We ran vdW-DF-cx on Ge4S3Te (space group C2/c) (remark: doubtful: it includes the strain energy of another functional's geometry) and found that its ΔE_f is -0.32 eV per atom.